Task: estimate the HSE06-D3(BJ)//r²SCAN+rVV10 result for the reaction Ru(chd)(CO)2* + H2 → RuH(CO)2(chd·H)* (and then RuC8H10O2 leaves to the gas) on Ru(chd)(CO)3-dosed a-Ta2O5, 4.7 OH/nm², i.e. Ru(chd)(CO)3 → Ru(chd)(CO)2* + CO (surface cell area 1.27 nm²) (remark: not checked against measurements; a higher saddle may lie on the way; a lower path may exist; one patch of a glass that a learned potential made; the precursor's own reaction is doubtful; the saddle may be that of another motion; the slab has a lower form).
Answer: ETS − EIS, with the adsorbed state as initial state (IS) 0.83 eV and transition-state energy relative to the separated reactants 0.71 eV

Q: What does r²SCAN+rVV10 give for the reaction Ru(EtCp)2 → C14H17Ru* + H* (by C-H scission, on the surface's metal atoms; Ru(EtCp)2 = bis(ethylcyclopentadienyl)ruthenium) at a full inhibitor layer of (dimethylamino)trimethylsilane (bound by SiMe3(NMe2) → SiC3H9* + C2H6N*; 1.1 per nm²), less one molecule per cell, on Ru(0001)-(2×2)-O (0.25 ML, hcp sites) (surface cell area 1.76 nm²) (remark: not checked against measurements)?
A: The transition-state energy relative to the separated reactants is -1.03 eV, the ETS − EIS, with the adsorbed state as initial state (IS) is 0.46 eV, the ΔETS, inhibited minus uninhibited surface, each at its best site is 0.07 eV and the ΔE, separated reactants → adsorbed products is -1.37 eV.

Task: estimate the rev-vdW-DF2//r²SCAN+rVV10 result for the reaction C4H9S* + H2 → BuSH + H* at a full inhibitor layer of butanethiol (bound by BuSH → C4H9S* + H*; 5.1 per nm²) on bare (001) face of TiSi2 in the C54 structure (Strukturbericht notation) (surface cell area 1.57 nm²) (remark: r2SCAN+rVV10 missed its lab check on layers' densities and losses; the slab has a lower form).
Answer: ΔE, separated reactants → adsorbed products 0.43 eV, reaction energy from the separated reactants to the separated products 1.86 eV and desorption energy of the gaseous by-product 1.42 eV

Task: estimate the r²SCAN+rVV10 result for HfCl4 adsorbed on a full inhibitor layer of p-toluidine (bound by toluidine + OH* → C7H8N* + H2O; 4.2 per nm²) on amorphous HfO2 film surface with an areal OH density of 6.7/nm² (surface cell area 1.19 nm²) (remark: not checked against measurements; one patch of a glass that a learned potential made).
Answer: energy of molecular adsorption, with negative values meaning bound -0.39 eV

Q: What does optB88-vdW//r²SCAN+rVV10 give for the reaction [C4H9S]* + HfCpCl3 → Cl* + [C4H9S]Hf(C5H5)Cl2 (HfCpCl3 = trichloro(cyclopentadienyl)hafnium) at a full inhibitor layer of butanethiol (bound by BuSH → C4H9S* + ½ H2; 6.1 per nm²) on bare W(110) (1.48 nm² cell) (remark: not checked against measurements; an inhibitor lifts off the surface, over an unknown barrier; includes a rearrangement of the surface; the top may be a constrained point on the way into the layer)?
A: The transition-state energy relative to the separated reactants is 2.17 eV.

Q: What does transition-state theory on ωB97M-V//r²SCAN+rVV10 give for (1,3-cyclohexadiene)(methylcyclopentadienyl)iridium adsorbed on amorphous Si3N4 with 4.3 NH2 and 4.3 NH per nm² (1.16 nm² cell, gas at 10 Pa) (remark: not checked against measurements; one patch of a glass that a learned potential made; the slab has a lower form)?
A: The log10 of the equilibrium site occupancy (fraction of sites) by the intact molecule at 250 °C, neglecting reactions is -4.8.

Q: What does r²SCAN+rVV10 give for the reaction O-H* + Ru(tmm)(CO)3 → O-Ru(CO)3(tmm·H)* (Ru(tmm)(CO)3 = tricarbonyl(trimethylenemethane)ruthenium) at a full inhibitor layer of (dimethylamino)trimethylsilane (bound by SiMe3(NMe2) + H* → SiC3H9* + C2H7N; 2.5 per nm²), less one molecule per cell, on hydroxylated SiO2(101) in the α-cristobalite phase with 4.9 single (Q³) silanol sites per nm² (surface cell area 1.63 nm²)?
A: The q_Bader of the reacting O atom at the transition state is -1.47 e, the q_Bader of the reacting H atom at the transition state is 0.59 e, the q_Bader of the reacting Ru atom at the transition state is 0.94 e and the q_Bader of the reacting C atom at the transition state is -0.15 e.

Q: What does rev-vdW-DF2//r²SCAN+rVV10 give for the reaction CH3O3S* + H2 → MeSO3H + H* at a full inhibitor layer of methanesulfonic acid (bound by MeSO3H → CH3SO3* + ½ H2; 5.9 per nm²) on clean Mo(110) (surface cell area 1.54 nm²) (remark: r2SCAN+rVV10 missed its lab check on layers' densities and losses; a higher saddle may lie on the way; an unconfirmed saddle)?
A: The ETS − EIS, with the adsorbed state as initial state (IS) is 1.11 eV, the transition-state energy relative to the separated reactants is 0.87 eV and the max ΔE‡ from a minimum on the path is 1.29 eV.

Task: estimate the rev-vdW-DF2//r²SCAN+rVV10 result for tricarbonyl(trimethylenemethane)ruthenium adsorbed on a full inhibitor layer of ethanol (bound by EtOH + OH* → C2H5O* + H2O; 5.7 per nm²), less one molecule per cell, on w-CoO(0001) with a bridging OH density of 5.7 × 10¹⁴ cm⁻² (Co native oxide model) (surface cell area 1.40 nm²) (remark: not checked against measurements; this method nearly closes the oxide's gap).
Answer: energy of molecular adsorption, with negative values meaning bound -0.29 eV

Q: What does ωB97M-V//r²SCAN+rVV10 give for the reaction Mo(cht)(CO)3 → Mo(cht)(CO)2* + CO (Mo(cht)(CO)3 = tricarbonyl(cycloheptatriene)molybdenum) on hydroxylated monoclinic ZrO2 (-111) surface with a bridging OH density of 4.5 nm⁻² (surface cell area 1.33 nm²) (remark: not checked against measurements)?
A: The ΔE, separated reactants → adsorbed products is -0.50 eV, the reaction energy from the separated reactants to the separated products is -0.32 eV and the desorption energy of the gaseous by-product is 0.17 eV.

Task: estimate the r²SCAN+rVV10 result for H2O adsorbed on a full inhibitor layer of acetylacetone (enol) (bound by Hacac → C5H7O2* + ½ H2; 2.7 per nm²) on clean Co(0001) (surface cell area 1.47 nm²).
Answer: minimum H(molecule)–O(surface) distance 2.04 angstrom and net molecular charge in the adsorbed state (Bader partitioning) -0.01 e

Q: What does transition-state theory on r²SCAN+rVV10 give for the reaction Rh(acac)3 → Rh(acac)2* + acac* (Rh(acac)3 = tris(acetylacetonato)rhodium) on clean Cu(111) (supercell area 1.48 nm², p_gas = 10 Pa) (remark: this method missed its lab check on sticking probabilities; a lower, reacted state exists; with estimated vibrations)?
A: The log₁₀ of the Arrhenius prefactor for the surface reaction starting from the adsorbed state, in s⁻¹, at 250 °C is 12.5 and the log10 of the rate constant from the adsorbed state in s⁻¹ at 250 °C is 6.7.

Q: What does optB88-vdW//r²SCAN+rVV10 give for the reaction MoF6 → MoF4* + F* + F* (in which further bonds part too) on bare Ta(110) (1.23 nm² cell) (remark: r2SCAN+rVV10 missed its lab check on barriers; a higher saddle may lie on the way; a lower path may exist; from a constrained structure, not a true saddle; its electronic state is in doubt; other bonds change too; the adsorbed molecule has a nearly broken bond; the path was followed in a higher electronic state)?
A: The ETS − EIS, with the adsorbed state as initial state (IS) is 0.01 eV.

Task: estimate the transition-state theory on rev-vdW-DF2//r²SCAN+rVV10 result for dicarbonyl(methylcyclopentadienyl)(nitrosyl)molybdenum adsorbed on amorphous WO3, OH coverage 4.1 nm⁻² (native WOx model) (surface cell area 1.46 nm²) (remark: not checked against measurements; one patch of a glass that a learned potential made).
Answer: activation energy of non-dissociative desorption at 250 °C (Arrhenius) 0.64 eV, log10 k_des (k_des in s⁻¹) for desorption of the intact molecule at 150 °C 10.3, log10 k_des (k_des in s⁻¹) for desorption of the intact molecule at 250 °C 11.8 and log10 k_des (k_des in s⁻¹) for desorption of the intact molecule at 350 °C 12.8

Task: estimate the transition-state theory on HSE06-D3(BJ)//r²SCAN+rVV10 result for the reaction [C2H5O]* + Ru(tmm)(CO)3 → [C2H5O]Ru(tmm)(CO)2* + CO (Ru(tmm)(CO)3 = tricarbonyl(trimethylenemethane)ruthenium) at a full inhibitor layer of ethanol (bound by EtOH + OH* → C2H5O* + H2O; 3.4 per nm²), less one molecule per cell, on amorphous MoO3 surface bearing 4.1 OH groups per square nanometer, a model of the native oxide on Mo metal (supercell area 1.46 nm², p_gas = 10 Pa) (remark: not checked against measurements; from a constrained structure, not a true saddle; one patch of a glass that a learned potential made; with estimated vibrations).
Answer: base-10 logarithm of the per-site net rate in s⁻¹ at 150 °C, assuming no competing reactions -17.8, base-10 logarithm of the per-site net rate in s⁻¹ at 250 °C, assuming no competing reactions -14.5 and base-10 logarithm of the per-site net rate in s⁻¹ at 350 °C, assuming no competing reactions -12.2

Task: estimate the transition-state theory on optB88-vdW//r²SCAN+rVV10 result for the reaction Mo(CO)6 → Mo(CO)5* + CO* at a full inhibitor layer of iodoethane (bound by EtI → C2H5* + I*; 1.7 per nm²) on bare TiN(100) (1.78 nm² cell, gas at 10 Pa) (remark: not checked against measurements; its electronic state is in doubt; the inhibitors move aside, over an unknown barrier; with estimated vibrations).
Answer: kB T² d ln k/dT for the reaction from the adsorbed state at 250 °C 1.02 eV, log10 of the rate constant from the adsorbed state in s⁻¹ at 250 °C 3.3, common logarithm of the rate coefficient for the reverse process (per second) at 250 °C 6.1 and log₁₀ of the forward reaction rate per surface site (s⁻¹) at 250 °C, back reaction ignored 1.4

Q: What does transition-state theory on optB88-vdW//r²SCAN+rVV10 give for the reaction Hf(NMe2)4 → C8H23HfN4* + H* (by C-H scission; Hf(NMe2)4 = tetrakis(dimethylamido)hafnium) at a full inhibitor layer of aniline (bound by aniline → C6H6N* + ½ H2; 3.0 per nm²), less one molecule per cell, on clean Rh(111) (supercell area 0.99 nm², p_gas = 10 Pa) (remark: not checked against measurements; its electronic state is in doubt; r2SCAN+rVV10's magnetism here may be an artefact; with estimated vibrations)?
A: The kB T² d ln k/dT for the reaction from the adsorbed state at 250 °C is 0.39 eV, the log10 of the rate constant from the adsorbed state in s⁻¹ at 250 °C is 9.3, the common logarithm of the rate coefficient for the reverse process (per second) at 250 °C is 7.9 and the log10 of the reactive sticking probability at 250 °C is -0.2.

Q: What does transition-state theory on optB88-vdW//r²SCAN+rVV10 give for the reaction acetone → acetone* (bound by its C and its O, with one of the surface's OH pulled off it and onto the C in the product's settled form) on amorphous Al2O3 film surface with an areal OH density of 7.2/nm² (supercell area 1.11 nm², p_gas = 10 Pa) (remark: r2SCAN+rVV10 missed its lab check on sticking probabilities; a lower path may exist; one patch of a glass that a learned potential made; the slab has a lower form)?
A: The common logarithm of the rate coefficient for the reverse process (per second) at 250 °C is 6.8.

Q: What does transition-state theory on optB88-vdW//r²SCAN+rVV10 (no better than guessing on published processes) give for the initial uptake of bis(2,4-dimethylpentadienyl)ruthenium with no inhibitor on bare Pt(111) versus amorphous SiO2 with 4.1 OH per nm² (precursor at 10 Pa) (remark: r2SCAN+rVV10 missed its lab check on sticking probabilities; first steps on ideal surfaces, not a film's selectivity; one patch of a glass that a learned potential made; the limits are for a further step that takes 1 s or no time; the slab has a lower form; this approach missed its lab check on selectivity; uptake on Pt(111) may be too high; uptake on SiO2 is rough)?
A: The lower limit of log10 r_uptake(Pt(111)) − log10 r_uptake(SiO2) at 150 °C is 0.0 and the upper limit of log10 of the uptake rate on Pt(111) over that on SiO2 at 150 °C is 6.0.

Q: What does r²SCAN+rVV10 give for the reaction Si-H* + MoCl5 → Si-Cl* + MoHCl4 on hydrogen-terminated silicon (110) surface with one H atom on each topmost Si (surface cell area 1.25 nm²) (remark: not checked against measurements)?
A: The ΔE, separated reactants → adsorbed products is -0.65 eV, the reaction energy from the separated reactants to the separated products is -0.16 eV and the desorption energy of the gaseous by-product is 0.49 eV.

Task: estimate the r²SCAN+rVV10 result for the reaction MoCl5 → MoCl4* + Cl* at a full inhibitor layer of butylphosphonic acid (bound by BuPO3H2 → PC4H10O3* + ½ H2; 4.8 per nm²), less one molecule per cell, on bare Pt(111) (1.67 nm² cell) (remark: the reference layer relaxed to a lower form).
Answer: reacting Mo–Cl bond distance at the saddle point 2.68 angstrom and reacting Cl–Pt bond distance at the saddle point 2.63 angstrom

Q: What does transition-state theory on rev-vdW-DF2//r²SCAN+rVV10 give for the reaction O-H* + Hf(NEtMe)4 → O-Hf(NEtMe)3* + HNEtMe (Hf(NEtMe)4 = tetrakis(ethylmethylamido)hafnium) on amorphous InGaZnO4 film surface with an areal OH density of 6.9/nm² (supercell area 2.33 nm², p_gas = 10 Pa) (remark: not checked against measurements; one patch of a glass that a learned potential made; other bonds change too; the slab has a lower form)?
A: The Arrhenius-form activation energy for release of the gaseous product from the surface at 250 °C is 0.81 eV and the log10 of the first-order rate constant for desorption of the gaseous product in s⁻¹ at 250 °C is 10.4.

Task: estimate the transition-state theory on r²SCAN+rVV10 result for the reaction [C6H5N]H* + Hf(NMe2)4 → [C6H5N]Hf(NMe2)3* + HNMe2 (Hf(NMe2)4 = tetrakis(dimethylamido)hafnium) at a full inhibitor layer of aniline (bound by aniline → C6H6N* + ½ H2; 3.4 per nm²) on bare W-terminated (0001) surface of WC (supercell area 0.88 nm², p_gas = 10 Pa) (remark: not checked against measurements; crowded by its periodic images; the layer has a lower form; with estimated vibrations).
Answer: kB T² d ln k/dT for the reaction from the adsorbed state at 250 °C 0.32 eV, log₁₀ of the Arrhenius prefactor for the surface reaction starting from the adsorbed state, in s⁻¹, at 250 °C 8.3 and log10 of the rate constant from the adsorbed state in s⁻¹ at 250 °C 5.3

Task: estimate the rev-vdW-DF2//r²SCAN+rVV10 result for the reaction Co(C5H5)* + H2 → CoH(C5H5)* + H* (with that H on an atom that held the fragment) on Cu2O(100) with 5.6 bridging OH per nm² (a model of copper's native oxide), carrying the product of O-H* + CoCp2 → O-Co(C5H5)* + CpH (surface cell area 1.43 nm²) (remark: not checked against measurements; the precursor's own reaction is doubtful).
Answer: E(adsorbed products) − E(separated reactants), with the surface annealed -0.87 eV

Q: What does optB88-vdW//r²SCAN+rVV10 give for the reaction Ru(EtCp)2 → C14H17Ru* + H* (by C-H scission, with the H going to the surface's N; Ru(EtCp)2 = bis(ethylcyclopentadienyl)ruthenium) on pristine tetragonal W2N(001) adopting the β-Mo2N structure (surface cell area 1.46 nm²) (remark: r2SCAN+rVV10 missed its lab check on barriers; crowded by its periodic images; its electronic state is in doubt; the slab has a lower form)?
A: The transition-state energy relative to the separated reactants is -1.68 eV.

Q: What does r²SCAN+rVV10 give for the reaction C6H6N* + H2 → aniline + H* at a full inhibitor layer of aniline (bound by aniline + OH* → C6H6N* + H2O; 3.8 per nm²) on disordered RuO2 adlayer on Ru(0001) with surface OH coverage of 3.8 per nm² (model of native RuOx on Ru) (surface cell area 1.57 nm²) (remark: this method missed its lab check on layers' densities and losses; one patch of a glass that a learned potential made)?
A: The ΔE, separated reactants → adsorbed products is -1.25 eV.

Q: What does transition-state theory on optB88-vdW//r²SCAN+rVV10 give for HfCl4 adsorbed on GaN(0001) slab in which three of every four top gallium atoms carry OH and the fourth carries H2O (surface cell area 1.05 nm²) (remark: not checked against measurements; includes a surface proton's move; the polar slab has an unscreened field; the slab has a lower form)?
A: The activation energy of non-dissociative desorption at 250 °C (Arrhenius) is 1.82 eV, the log10 k_des (k_des in s⁻¹) for desorption of the intact molecule at 150 °C is -2.8, the log10 k_des (k_des in s⁻¹) for desorption of the intact molecule at 250 °C is 1.3, the log10 k_des (k_des in s⁻¹) for desorption of the intact molecule at 350 °C is 4.1 and the log10 k_des (k_des in s⁻¹) for desorption of the intact molecule at 450 °C is 6.1.